DFT (r2SCAN) predicts that GeSi2 in I-4m2 (-1.2% uniaxial strain along [001]) has an energy relative to the unstrained cell of 1.201 meV/atom and a uniaxial stress, positive in tension of -1.474 GPa.
DFT (PBEsol) predicts that BaCo2Sn2 in I4/mmm (on the lattice of BaIr2Sn2) has a density of states within about 0.2 eV of the Fermi level of 0.723 states/eV per atom, a spin polarisation near the Fermi level of 18.52 % and a largest spin moment on one atom of 0.445 μB.
DFT (r2SCAN) predicts that rhombohedral PtPd3Sc2 in No. 166 has a calculated band gap of 0.00 eV.
hybrid DFT (HSE06) predicts that trigonal AlAgCo2 in No. 156 has a volume of 14.3 Å³ per atom.
PET-OMat-S (machine-learned potential) predicts that L12 Ni3Ge has a lowest optical phonon at the zone centre (negative if imaginary) of 165.2 cm⁻¹.
HSE12s gives tetragonal Ru2YP2 in No. 139 a calculated band gap of 0.00 eV.
DFT (r2SCAN) gives orthorhombic ordered Al1.5Ga0.5CO in No. 42 (-1.6% uniaxial strain along [010]) a lattice constant a of 6.549 Å, a lattice constant b of 6.521 Å, a lattice constant c of 8.495 Å, a density of 3.784 g/cm³, a mean distance to the nearest neighbour of 1.910 Å and a shortest distance from Ga to its first shell of neighbours of 1.904 Å.
r2SCAN+rVV10 gives monoclinic scandium(III) oxide (+1.5% uniaxial strain along [001]) an energy relative to the unstrained cell of 2.419 meV/atom and a uniaxial stress, positive in tension of 4.678 GPa.
r2SCAN+D3(BJ)-ATM predicts that ZnCd2C3N6 in C2/m (+2% biaxial strain in the (010) plane, other dimensions held) has a lowest optical phonon at the zone centre (negative if imaginary) of 83.00 cm⁻¹, a mean electronic relative permittivity of 4.252 and a long-wavelength refractive index (mean over directions) of 2.062.
DFT (PBEsol) gives tetragonal ordered AlAs0.2Sb0.8 in No. 82 a calculated smallest direct gap of 1.456 eV.
PET-OMAD-S+D3(BJ) (machine-learned potential) predicts that Ca5AsP7 in Cm has a formation energy of -0.97 eV per atom.
hybrid DFT (HSE06) gives Na2AgAuS2 in P-6m2 a volume of 20.9 Å³ per atom.